Simulation summary

formula; symmetry; case; theory; remark; specific surface energy [J/m²]
HoPd5Si; P4/mmm; (111) surface; DFT (r2SCAN); -; 1.75
CsCl-type MgPd; Pm-3m; (110) surface; DFT (r2SCAN); -; 1.19
TaSn2; Fddd; (010) surface; DFT-LDA; -; 1.49
La₂₇MgIr₁₇ (101) surface; #1; -; DFT (r2SCAN); -; 0.78
half-Heusler MgPdSb (100) surface; -; -; r2SCAN+rVV10; -; 1.22
Ba₃Al₂Ge₃ (041) surface; #63; -; DFT (PBEsol); -; 0.45
CdIn₂SeS₃ (211) surface; #44; -; DFT (r2SCAN); -; 0.48
Pb16Zn4Ti4Nb7SbO48; Cm; (11-1) surface; DFT (r2SCAN); -; 0.97
Fe₈Ga (3-1-21) surface; #148; -; DFT (r2SCAN); -; 2.49
Y₂ReAl₃ (11-20) surface; #194; -; r2SCAN+rVV10; -; 1.70
In₂₈Ga₃AsO₄₈ (11-1) surface; #2; -; DFT (r2SCAN); -; 0.95
Cs2Bi2O5; P1; (010) surface; DFT (r2SCAN); -; 0.25
HfRh₃B (211) surface; #221; -; r2SCAN+rVV10; -; 2.75
Ba₃NiNb₂O₉ (01-12) surface; #164; -; DFT (r2SCAN); may be polar; 1.40
FeIr₂ (015) surface; #71; -; DFT (r2SCAN); -; 2.36
CaCu₂Al (0001) surface; #194; -; DFT (r2SCAN); -; 0.93
A15 Ti₃Ir (100) surface; -; -; r2SCAN+rVV10; -; 2.52
KLa₁₂Ag₃Ge₄S₂₈ (01-11) surface; #143; -; DFT (r2SCAN); may be polar; 0.73
Ti3VMo; C2/m; (311) surface; DFT (r2SCAN); -; 2.16
BaAu₄Zn₆ (10-12) surface; #187; -; DFT (r2SCAN); -; 0.86
tetragonal V₅Si₃ (103) surface; -; -; DFT (r2SCAN); -; 2.77
In₆Sn₇ (11-20) surface; #166; -; RPBE; -; 0.21
Th₂CI₃ (20-1) surface; #12; -; r2SCAN+D4; -; 0.10
Cu₂GeSeS₂ (101) surface; #44; -; DFT (r2SCAN); -; 0.40